Simulation summary

Ag7 Ni3 [C2/m] | hybrid DFT (HSE06) | calculated band gap Eg: 0.00 eV
B2 V1 [R-3m] | RPA@r²SCAN | formation energy: -0.62 eV/atom [experiment: B2 V1 (hexagonal, P6/mmm): formation enthalpy = -203.9 kJ/mol]
Cr1 Mg2 N4 Ta1 [P2/m] | DFT (r2SCAN) (remark: doubtful: it includes the strain energy of another functional's geometry) | formation energy: -1.23 eV/atom
Pb3 Se4 [Pbam] | MACE-MPA-0 (machine-learned potential) (remark: doubtful: it relaxed to a cell whose proportions differ from the given one's by over 8%) | mean atomic volume: 31.7 Å3/atom
Al1 Cu2 Ga5 La2 [Amm2], +1.2% uniaxial strain along [001] | DFT (r2SCAN) | maximum first-shell Al–neighbour separation r_max: 2.667 angstrom | mean transverse strain ε_trans: -0.409 %
Co3 Fe1 Ni2 [Cmmm] | EAM (force field) | lowest q = 0 optical phonon frequency ν_opt (minus sign if imaginary): 181.3 cm^-1
Na1 O4 Ti2 [Pnma] | vdW-DF2 | magnetic moment: 0.14 μ_B/atom
H6 Li3 Rh1 [C2/m] | MS2 | conduction-band effective mass: 1.00 m₀